Calculated properties

crystal, space group, system, method, remark, result, experiment
KLaTi2O6, P4/mmm, "neutral v(O) (site 2 of 3), 40-atom cell, from the pure elements", DFT (LDA), -, E_form 6.3 eV, -
Ga2AlNAs2, I-4m2, "(100) surface, 3.7 Å film", DFT-PBEsol, -, electron affinity 4.4 eV, -
W3MoS3Se5, P3m1, "Cl substituting for Se (site 4 of 5), 1 in 15", DFT-PBE, -, calculated energy separation between the highest filled and lowest empty states 0.000 eV, -
CsCrS2, R-3m, -, RPBE, -, calculated widest DOS gap near the Fermi level EF 1.144 eV; calculated energy separation between the highest filled and lowest empty states 1.144 eV, -
ScCdInO4(11-20) surface, R3m, 8.5 Å film, DFT-PBEsol, -, electron affinity 3.8 eV, -
Rb2CdICl3, Immm, -, DFT-PBEsol, doubtful: the cell and its end members may not have kept one structure, alloy formation enthalpy from the I4/mmm parent compounds Rb2CdCl4 and Rb2CdI4 51.72 meV atom⁻¹, -
TaMo3S8, P-6m2, -, rev-vdW-DF2, -, density of states within about 0.4 eV of the Fermi energy 0.187 states/eV per atom, -
SnSi2Ge3(010) surface, Cm, "6.1 Å film, hydrogen-capped", hybrid DFT (HSE06), -, ionization potential 5.1 eV, -
SnGeSSe3, Pm, "neutral v(Se) (site 2 of 6), 24-atom cell, from the pure elements", r²SCAN+rVV10, doubtful: it includes the strain energy of another functional's geometry, E_form 1.6 eV, -
ilmenite-type zinc metagermanate, -, "neutral v(Ge), 40-atom cell, from the pure elements", DFT-PBE, doubtful: it includes the strain energy of another functional's geometry, E_form 9.8 eV, -
CaBe2Ge2, Cmme, "In substituting for Ge (4-fold site), 1 in 12", DFT-PBE, -, substitution energy 0.7 eV, -
zinc-blende indium antimonide(110) surface, F-43m, 6.9 Å film, rev-vdW-DF2, -, electron affinity 4.5 eV, "electron affinity 4.59 eV (single crystal, (110) face, photoelectric threshold minus gap)"
α′-CoFe(110) surface, -, 16.1 Å film, optB88-vdW, -, calculated Eg 0.0 eV, "bulk CoFe (phase not stated): band gap 0 eV (metallic, no gap)"
VCoSi, F-43m, -, DFT-PBE, -, cell parameter a 5.417 Å; ρ 5.765 g/cc; mean nearest-neighbor separation 2.346 Å; minimum atomic pair distance r_min 2.346 Å, -
copper (Cu), -, "(0001)-oriented slab, about 8 Å thick, with Ru for the outermost Cu", DFT-PBEsol, -, electron work function 5.7 eV, -
TiTaC2(11-20) surface, R-3m, 6.2 Å film, DFT-PBEsol, -, mean nearest-neighbor separation 2.059 Å; separation of the film's two opposite outermost atomic planes 4.760 Å; minimum atomic pair distance r_min 1.999 Å, -
orthorhombic ZnSb, Pbca, "(010) surface, 11.7 Å film", DFT (LDA), -, electron affinity 4.2 eV, -
Sn2PtSe6, P-3m1, "Hf(Sn), 1 in 8", r²SCAN+rVV10, doubtful: it includes the strain energy of another functional's geometry, substitution energy -2.8 eV, -
Zn3SeTe2(100) surface, Imm2, 6.3 Å film, DFT-PBEsol, -, mean nearest-neighbor separation 2.469 Å; separation of the film's two opposite outermost atomic planes 4.620 Å; minimum atomic pair distance r_min 2.384 Å, -
FeCu3Co4Mn4Ni4, I4mm, -, DFT-PBE, -, ΔHf 0.0 eV per atom, -
LaY2LuO6, P3m1, -, DFT-PBE, -, calculated widest DOS gap near the Fermi level EF 4.054 eV; calculated energy separation between the highest filled and lowest empty states 4.054 eV, -
CoAuCuIn(110) surface, F-43m, 4.3 Å film, PW91, doubtful, spin polarisation near the Fermi level -66.95 %; largest local magnetic moment (spin contribution) 1.265 μ_B, -
AlCo, P4/mmm, -, DFT-PBEsol, -, density of states within about 0.4 eV of the Fermi energy 0.421 states/eV per atom, -
WMoS2Te2, P-6m2, -, PBE+D3(BJ), -, cell parameter a 3.307 Å; cell length c 12.98 Å, -
TiAu2(100) surface, I4/mmm, 6.8 Å film, DFT-PBEsol, -, electron work function 4.4 eV, -
Hf3ZrS8, -, freestanding sheet, DFT (r2SCAN), -, harmonic average of the effective mass of holes over crystal directions 0.272 m0, -
La3LuO6(010) surface, Cm, 3.8 Å film, DFT-PBE, doubtful: it includes the strain energy of another functional's geometry, E_surf 0.8 J/m^2, -
IGZO (InGaZnO4), R3m, "(11-20) slab, 5.0 Å film", r²SCAN+rVV10, -, ionization potential 6.0 eV, -
Ge2Si, P3m1, "neutral Ge(Si) (site 2 of 4), 36-atom cell, Si-rich", DFT (LDA), doubtful: it includes the strain energy of another functional's geometry, E_form -0.1 eV, -
MgZnO2, R-3m, "neutral v(Zn), 28-atom cell", DFT-PBEsol, "doubtful: the moment doesn't fit the electron count, so bands are partly filled on this k-mesh", net μ_spin per cell 1.713 μ_B; largest local magnetic moment (spin contribution) 0.117 μ_B, -
wurtzite CdTe, P63mc, "(10-10) surface, 7.9 Å film", r²SCAN+D4, -, ionization potential 5.6 eV, CdTe (F-43m): ionisation energy 5.8 eV
GaAl2NAs2, Imm2, "neutral Al-on-Ga antisite, 30-atom cell, from the pure elements", SCAN, doubtful: it includes the strain energy of another functional's geometry, E_form -1.1 eV, -